Tl₂CaI₄(100) surface (C2/m), 13.0 Å film; optB88-vdW (remark: doubtful: the cells may differ in a second way, such as a distortion that only some of them made, so their differences needn't come from the stated change); valence band maximum below the vacuum level: 6.0 eV
AlAuPr (Pnma); PET-OMat-S (machine-learned potential); average volume per atom: 23 A^3/atom
CaMg2Hf9N3 (P-3m1); r²SCAN; E_f: -0.6 eV/atom
Sr3Ag3Zn7Ga (P-1), middle pair; r²SCAN; DOS near E_F (about ±0.4 eV): 0.418 states/eV per atom; pair interaction energy E_int (negative values indicate attraction): 0.013 eV
ScPt7 (Fm-3m), neutral Sc-on-Pt antisite (next to 12 Pt), 32-atom cell; MVS; DOS near E_F (about ±0.4 eV): 0.836 states/eV per atom
Rh₃MoTi₄ (P4/mmm); GGA-PBEsol; theoretical band-gap energy: 0.0 eV
Ag₂GeS₃ (P2₁/c); GGA-PBEsol; hole conductivity effective mass (directional harmonic mean): 1.201 m_e
Pd2Te3 (R-3), (11-20) surface, 10.6 Å film; DFT-LDA; work function: 5.1 eV
CdVO3 (Pnma), neutral O vacancy (4-fold site), 40-atom cell, from the pure elements; HSE; formation energy: 3.9 eV
ZnKP(112̄0) surface (P6₃/mmc), 8.1 Å film; BEEF-vdW; valence band maximum below the vacuum level: 4.0 eV
zirconium orthogermanate (I4₁/a), Zn on the Ge site, 1 in 4; r²SCAN; net spin magnetic moment per cell: 2 Bohr magnetons; largest local magnetic moment (spin contribution): 0.308 Bohr magnetons
CoB (Cmcm); r²SCAN; length of lattice vector a: 2.842 Å; lattice parameter b: 7.134 Å; c-axis length: 3.012 Å; density: 7.584 g cm⁻³; average nearest-neighbor distance: 1.944 Å; average distance between Co and its 7 nearest neighbours: 2.099 Å [measured: CoB (orthorhombic, Pnma): density = 7.25 g/cm³]
Y₂MgSe₃(100) surface (I4/mmm), 7.9 Å film; r²SCAN; surface formation energy: 0.9 J/m^2
MnCrNb₂(110) surface (Fm3̄m), 8.6 Å film; DFT-LDA; net magnetic moment μ: 0.3 μ_B/atom
W4SiSe7 (C2/m), middle pair; HSE; theoretical widest DOS gap near the Fermi level E_F: 0.746 eV; theoretical energy gap between occupied and unoccupied states: 0.000 eV
Mo₆W₅Ta(001) surface (Immm), 13.4 Å film; HSE (remark: doubtful: it includes the strain energy of another functional's geometry); surface formation energy: 3.5 J/m^2
Li3UO4 (I4/mmm), (100) surface, 8.9 Å film; GGA-PBEsol (remark: doubtful); theoretical band-gap energy: 0.0 eV
CuGa₁₄Te₁₉ (R3); HSE; theoretical widest DOS gap near the Fermi level E_F: 0.858 eV; theoretical energy gap between occupied and unoccupied states: 0.000 eV
Sn₂AuLa₅ (Pbam); r²SCAN; length of lattice vector a: 8.356 Å; lattice parameter b: 13.02 Å; c-axis length: 4.882 Å
InIr₂Mg(110) surface (Fm3̄m), 4.5 Å film; r²SCAN; surface formation energy: 1.6 J/m^2
CuAu₃(112̄0) surface (R3̄m), 8.5 Å film; r²SCAN; work function: 4.9 eV
Hf₄MgN₅(001) surface (I4/m), 8.9 Å film; r²SCAN; surface formation energy: 1.6 J/m^2
PdTi₅ (Cmmm); vdW-DF-cx; DOS near E_F (about ±0.2 eV): 1.373 states/eV per atom
MoTaN (P4/nmm), Cd on the Mo site, 1 in 8; HSE; DOS near E_F (about ±0.4 eV): 0.283 states/eV per atom
cesium dibromoiodate(I) (R3̄m), (101̄0) face, 7.4 Å film; GGA-PBEsol; electron affinity: 4.0 eV
CuPN₂ (I4̄2d), In on the Cu site, 1 in 8; GGA-PBEsol; energy of substitution: 3.7 eV
PtCo₃Sc₂ (R3̄m); r²SCAN; DOS near E_F (about ±0.4 eV): 0.579 states/eV per atom; spin polarization ratio near the Fermi energy: -33.13 %; largest local magnetic moment (spin contribution): 1.644 Bohr magnetons
HfVAu4 (P4/mmm); PET-OMat-S (machine-learned potential); bulk modulus B: 138 GPa
B₃P₂As(112̄0) surface (P3m1), 6.5 Å film; GGA-PBEsol; valence band maximum below the vacuum level: 5.6 eV
Ru₃Nb₂Ti(101) surface (P4/mmm), 11.6 Å film; HSE (remark: doubtful: it includes the strain energy of another functional's geometry); surface formation energy: 2.5 J/m^2
La6As2S (C2/m); r²SCAN; density: 6.099 g cm⁻³; average nearest-neighbor distance: 2.983 Å; length of lattice vector a: 14.13 Å; lattice parameter b: 4.153 Å; c-axis length: 9.432 Å; β angle of the conventional unit cell: 92.41 deg
Cu₃Pt₂ (P4₂/m); GGA-PBEsol; theoretical band-gap energy: 0.0 eV